Within r²SCAN, the (101) surface of BaNi2P2 (space group I4/mmm) (ending in half a plane of Ba over Ni) is found to have an electron work function of 2.46 eV.

Within r²SCAN, the (1 0 0) facet of VPd6In (space group P4/mmm) (outermost layer 4 Pd, subsurface VPd2In) is found to have an electron work function of 4.78 eV.

The (100) surface of Ni3Ga (space group Pm-3m) (ending in NiGa over 2 Ni) was studied in r²SCAN, where its electron work function equals 4.59 eV.

Within r2SCAN+rVV10, the (1 0 -1) facet of La4GeAsSe2 (space group P2/m) (outermost layer La2GeSe, subsurface La2AsSe) is found to have an electron work function of 3.01 eV.

Within r²SCAN, the (1 0 1) facet of CoIr3 (space group I4/mmm) (outermost layer a half-occupied layer of Co, subsurface Ir) is found to have an electron work function of 4.79 eV.

Within r²SCAN, the (1 1 0) facet of Mn5Co3 (space group Cmmm) (outermost layer Co, subsurface Mn) is found to have an electron work function of 4.16 eV.

Within r²SCAN, the (0 1 1) facet of BiRu2O7 (space group I212121) (outermost layer a half-occupied layer of O, subsurface O) is found to have an electron work function of 6.15 eV.

The (0001) surface of Ge5As2Te8 (space group P-3m1) (ending in Te over As) was studied in r2SCAN+rVV10, where its electron work function equals 4.34 eV.

The (1 0 0) facet of Sc3Mg2 (space group P4/mmm) (outermost layer ScMg4, subsurface 5 Sc) was studied in r²SCAN, where its electron work function equals 3.39 eV.

The (10-11) facet of PdCrO2 (space group R-3m) (outermost layer a half-occupied layer of O, subsurface a half-occupied layer of Cr, a half-occupied layer of O, a half-occupied layer of Pd and O) was studied in r²SCAN, where its electron work function equals 5.35 eV.

Within r²SCAN, the (1 1 0) facet of HfTi2N (space group Cmmm) (outermost layer Ti, subsurface N) is found to have an electron work function of 3.15 eV.

Within r²SCAN, the (1 0 0) facet of ZrMn4Al8 (space group I4/mmm) (outermost layer Al, subsurface Al and 4 Mn) is found to have an electron work function of 4.41 eV.

Within r²SCAN, the (1 0 1) facet of ytterbium rhodium silicide (space group I4/mmm) (outermost layer Yb, subsurface Rh) is found to have an electron work function of 2.64 eV.

Within r²SCAN, the (1 0 0) facet of Ru3Si (space group P4/mmm) (outermost layer 2 Ru, subsurface RuSi) is found to have an electron work function of 4.25 eV.

The (11-20) facet of Pd7P3 (space group R-3) (outermost layer 2 Pd, subsurface P) was studied in r²SCAN, where its electron work function equals 4.94 eV.

The (0001) facet of Cu6Ge (space group R-3m) (outermost layer Ge, subsurface Cu) was studied in r²SCAN, where its electron work function equals 4.92 eV.